Calculated properties

Crystal, Symmetry, Case, Functional, Remark, Result, lab value
monoclinic NbO2 (niobium dioxide), C2/m, -, DFT-LDA, doubtful: it includes the strain energy of another functional's geometry, energy relative to the I41/a structure 60.83 meV/atom, -
rhombohedral HgCd3STe3, R3m, -, HSE06 hybrid DFT, -, energy of formation -0.5 eV/atom, -
monoclinic Hg3SeTe2, C2, -, PET-OMAD-S (machine-learned potential), -, shear modulus (Hill average) 12.05 GPa; Young's modulus (Hill average) 31.27 GPa; Poisson's ratio (Hill average) 0.298; longitudinal speed of sound in a polycrystal 2.144 km/s; transverse speed of sound in a polycrystal 1.150 km/s; elastic Debye temperature 125.3 K, -
orthorhombic CdMg3O4, Pmm2, -, HLE17, doubtful, hole mass (harmonic mean over directions) 2.547 m_e, -
orthorhombic CaHfN2, Imma, P-1 order, r2SCAN meta-GGA, -, energy of formation -1.7 eV/atom, -
orthorhombic Ti4Pd2Si3Ge, Amm2, -, HSE06 hybrid DFT, -, density of states within about 0.2 eV of the Fermi level 0.333 states/eV per atom, -
monoclinic CdI3, C2, +2.4% biaxial strain in the (100) plane, r2SCAN meta-GGA, doubtful, mean electron mass 1.30 m_e, -
orthorhombic MnCo4Al2Cd, Pmmm, -, HSE06 hybrid DFT, doubtful: the cell isn't fully relaxed, density of states within about 0.2 eV of the Fermi level 0.337 states/eV per atom; spin polarisation near the Fermi level -25.76 %; largest spin moment on one atom 3.887 μB, -
tetragonal Ge2TeSe, P4/mmm, "+1% uniaxial strain along [110], other dimensions held", DFT-LDA, -, calculated band gap 0.0 eV, -
triclinic TiSnSe4O12, P-1, -, r2SCAN meta-GGA, doubtful, hole mass (harmonic mean over directions) 2.427 m_e, -
NbS2, -, "sheet, +2% uniaxial strain in its plane, at right angles to a shortest lattice vector, other dimensions held", PET-OMat-S (machine-learned potential), -, lowest optical phonon at the zone centre (negative if imaginary) 173.3 cm⁻¹, -
C6H12AgN2O8, P-1, -, EV93, -, density of states within about 0.4 eV of the Fermi level 0.097 states/eV per atom, -
RuPd4CoSi3, Amm2, -, GGA-PBEsol, -, volume 13 Å³/atom, -
tetragonal W2IrPtNi2, P4mm, -, PET-OMat-S (machine-learned potential), -, shear modulus (Hill average) 106.3 GPa; Young's modulus (Hill average) 280.0 GPa; elastic constant C11 441.7 GPa; elastic constant C12 142.1 GPa; elastic constant C13 193.6 GPa; elastic constant C33 353.1 GPa, -
tetragonal ZrMn2Pd9, P4/mmm, "+2.4% uniaxial strain along [100], other dimensions held", PET-OMat-S (machine-learned potential), -, "energy relative to the unstrained cell 5.043 meV/atom; uniaxial stress, positive in tension 4.337 GPa", -
tetragonal MnN (manganese mononitride), I4/mmm, +1% biaxial strain in the (100) plane, GGA-PBEsol, -, "density of states within about 0.4 eV of the Fermi level 0.521 states/eV per atom; largest spin moment on one atom 2.818 μB; energy relative to the unstrained cell 2.377 meV/atom; mean in-plane stress, positive in tension 4.527 GPa", "unstrained MnN (θ, tetragonally distorted rocksalt, I4/mmm): ordered moment 3.3 μB (for Mn, 298 K, neutron powder diffraction)"
tetragonal AgPtAu6, I4/mmm, -, MACE-MPA-0 (machine-learned potential), without LO-TO splitting, top optical phonon 147 cm-1, -
monoclinic FePtSb6, C2/m, -, GGA-PBEsol, -, volume 24 Å³/atom, -
rhombohedral SnAl2C, R-3m, on the lattice of GaAl2C, HSE06 hybrid DFT, -, density of states within about 0.2 eV of the Fermi level 0.205 states/eV per atom; mean Fermi velocity 11.29 10⁵ m/s, -
orthorhombic Mg2Pb2S3Se, Cmm2, -, B1WC, -, volume 29 Å³/atom, -
tetragonal Mg7MnO8, P4/mmm, -0.5% uniaxial strain along [110], HSE06 hybrid DFT, -, net moment 0.3 μB/atom, -
orthorhombic ZnInPO, Pmc2_1, "-2.25% uniaxial strain along [100], other dimensions held", HSE06 hybrid DFT, doubtful, calculated band gap 0.4 eV, -
Cr3Cu, Cmmm, -, GGA-PBEsol, -, bulk modulus 244 GPa, -
W2MoS4Te2, Cm, -, PET-MAD-S 1.6+D3(BJ) (machine-learned potential), -, volume 20 Å³/atom, -